DFT results

## tungsten oxytrichloride (WOCl3) (Imm2, orthorhombic)
r²SCAN+rVV10 results
min. optical phonon freq.: 47 cm-1
highest phonon frequency at Γ with the non-analytical term correction: 855 cm-1

## K2NiF4-type ZrBa2O4
r²SCAN+rVV10 results
min. optical phonon freq.: 86 cm-1
highest phonon frequency at Γ with the non-analytical term correction: 658 cm-1

## Ti2BiRbO6 (P4/mmm, tetragonal)
r²SCAN+rVV10 results
min. optical phonon freq.: 56 cm-1
highest phonon frequency at Γ with the non-analytical term correction: 1009 cm-1
total width of the hyperbolic bands: 452 cm-1

## Bi2GeTe4 (R-3m, rhombohedral)
r²SCAN+rVV10 results
min. optical phonon freq.: 30 cm-1
highest phonon frequency at Γ with the non-analytical term correction: 155 cm-1

## PdCaTe (F-43m, cubic)
r²SCAN+rVV10 results
min. optical phonon freq.: 101 cm-1
highest phonon frequency at Γ with the non-analytical term correction: 216 cm-1

## silver iodide (AgI) (P6_3/mmc, hexagonal)
r²SCAN+rVV10 results
min. optical phonon freq.: 22 cm-1
highest phonon frequency at Γ with the non-analytical term correction: 109 cm-1
vibrational frequency of silver moving in phase with its own copies: 62 cm-1

## CaRa2Br6 (P-62m, hexagonal)
r²SCAN+rVV10 results
min. optical phonon freq.: 53 cm-1
maximum phonon frequency ω_max: 189 cm-1

## PbIr2Li7 (Cmmm, orthorhombic)
DFT (r2SCAN) results
min. optical phonon freq.: -34 cm-1
highest zone-centre vibrational wavenumber excluding the longitudinal-optical (LO) shift: 441 cm-1

## tantalum oxide dichloride (TaOCl2) (C2/m, monoclinic)
r²SCAN+rVV10 results
min. optical phonon freq.: 65 cm-1
highest phonon frequency at Γ with the non-analytical term correction: 871 cm-1

## alpha-Ga2O3 (R-3c)
r²SCAN+rVV10 results
min. optical phonon freq.: 160 cm-1
highest phonon frequency at Γ with the non-analytical term correction: 712 cm-1
total width of the hyperbolic bands: 210 cm-1

## PbMgSe2 (Pmn21)
r²SCAN+rVV10 results
min. optical phonon freq.: 42 cm-1
highest phonon frequency at Γ with the non-analytical term correction: 286 cm-1
total width of the hyperbolic bands: 219 cm-1

## copper(I) dicyanamide (CuC2N3) (Cmcm, orthorhombic)
r²SCAN+rVV10 results
min. optical phonon freq.: 15 cm-1
highest phonon frequency at Γ with the non-analytical term correction: 2397 cm-1
total width of the hyperbolic bands: 163 cm-1